HSE06-D3(BJ)//r2SCAN+rVV10 with a ωB97M-V cluster correction gives the etch step (*O)3Si(SH) + HF(g) + H2O(g) → (*O)3SiF + H2O(g) + H2S(g) (HF replacing SH, with H2O as the proton's relay) on hydroxylated α-cristobalite SiO₂(101) (4.9 OH/nm², single silanols) (periodic slab with a lateral area of 1.63 nm²) (remark: not checked against measurements) an energy change on co-adsorbing the two unreacted molecules (negative means bound) of -1.18 eV, an E(separated products) − E(separated reactants) of -0.74 eV, a reaction energy from separated reactants to adsorbed products of -1.65 eV and an energy change on desorption of both gaseous product molecules of 0.91 eV.
ωB97M-V//r2SCAN+rVV10 predicts that the etch step (*Si)3SiH + H2O(g) + NH3(g) → (*Si)3Si(OH) + H2(g) + NH3(g) (H2O replacing H, with NH3 as the proton's relay) on Si(111), with one H on each top Si atom (1.15 nm² cell) (remark: not checked against measurements) has a total co-adsorption energy of the two molecules in the initial state, negative for binding of -0.54 eV, an E_rxn, isolated reactants to isolated products of -0.54 eV, a reaction energy from the separated reactants to the adsorbed products, before desorption of -0.77 eV and an energy required to desorb both product molecules into the gas phase of 0.24 eV.
ωB97M-V//r2SCAN+rVV10 gives the etch step (*Ge)2(*SiH)GeF + HF(g) + H2O(g) → (*Ge)2GeF2 + *SiH2 + H2O(g) (HF breaking the Ge-Si dimer bond, with H2O as the proton's relay) on H-terminated Si₀.₅Ge₀.₅(100)-(2×1) surface with one H per dimer atom (lateral cell area of 1.22 nm²) (remark: not checked against measurements; one random arrangement of the alloy) a total co-adsorption energy of the two molecules in the initial state, negative for binding of -0.92 eV, an E_rxn, isolated reactants to isolated products of -0.85 eV, a reaction energy from the separated reactants to the adsorbed products, before desorption of -1.17 eV and a desorption energy of the volatile product of 0.32 eV.
r2SCAN+rVV10 gives the etch step (*Ge)GeF3 + HF(g) + HF(g) → *GeH + GeF4(g) + HF(g) (HF breaking the last Ge-Ge back bond, with a second HF as the proton's relay; once the site has reacted with 2 HF) on H-Ge(100) surface (2×1, 1 H on each dimer atom) (periodic slab with a lateral area of 1.28 nm²) (remark: not checked against measurements) an energy change on co-adsorbing the two unreacted molecules (negative means bound) of -0.84 eV and a net energy change from separated reactants to separated products at the best site located of 0.47 eV.
HSE06-D3(BJ)//r2SCAN+rVV10 predicts that the reaction N-Hf(C5H5)(NMe2)2* + NH3 + NH3 → N-Hf(C5H5)(NH2)(NMe2)* + HNMe2 + NH3 (co-reactant's ligand exchange; following N-H* + HfCp(NMe2)3 → N-Hf(C5H5)(NMe2)2* + HNMe2; the grafted Hf is bonded to one NH of the surface) on β-Si3N4(0001) with 6.0 NH2 and 6.0 NH per nm² (1.50 nm² cell) (remark: not checked against measurements) has a co-adsorption energy of the two molecules in the initial state, with negative values meaning binding of -0.78 eV, an energy of reaction between isolated reactants and isolated products of 0.08 eV, a reaction energy for the lowest-energy site found, between separated reactants and separated products of -0.18 eV, a reaction energy from separated reactants to adsorbed products, before desorption of -0.29 eV and an energy change on desorption of both gaseous reaction products of 0.37 eV.
rev-vdW-DF2//r2SCAN+rVV10 predicts that the etch step *In + *PH + HF(g) + H2O(g) → *In-F + *PH-H + H2O(g) (HF splitting its H-F bond over In and PH, with H2O as the proton's relay) on InP(100)-(2×2), ending in P dimers with one H each (lateral cell area of 1.39 nm²) (remark: not checked against measurements) has a total co-adsorption energy of the two molecules in the initial state, negative for binding of -0.97 eV, an E_rxn, isolated reactants to isolated products of -0.52 eV, a reaction energy from the separated reactants to the adsorbed products, before desorption of -0.97 eV and a desorption energy of the volatile product of 0.45 eV.
HSE06-D3(BJ)//r2SCAN+rVV10 predicts that the etch step *Hf + *NH2 + HF(g) + NH3(g) → *Hf-F + NH3(g) + NH3(g) (HF turning NH2 into NH3, with NH3 as the proton's relay) on aminated monoclinic HfO₂(001), with 3.8 bridging NH₂ and 3.8 bridging OH per nm² (lateral cell area of 1.06 nm²) (remark: not checked against measurements; the surface is metastable, as it has a lower form) has a total co-adsorption energy of the two molecules in the initial state, negative for binding of -1.24 eV, an E_rxn, isolated reactants to isolated products of -0.21 eV, a minimum ΔE_rxn over the sites sampled (separated reactants → separated products) of -0.94 eV and a reaction energy from the separated reactants to the adsorbed products, before desorption of -1.83 eV.
r2SCAN+rVV10 gives the etch step *Zr + *OH + HF(g) + H2O(g) → *Zr-F + H2O(g) + H2O(g) (HF turning OH into H2O, with H2O as the proton's relay) on hydroxylated monoclinic ZrO₂(1̄11), with 4.5 bridging OH per nm² (lateral cell area of 1.33 nm²) (remark: not checked against measurements) a total co-adsorption energy of the two molecules in the initial state, negative for binding of -2.22 eV, an E_rxn, isolated reactants to isolated products of -0.51 eV, a reaction energy from the separated reactants to the adsorbed products, before desorption of -2.39 eV and an energy required to desorb both product molecules into the gas phase of 1.88 eV.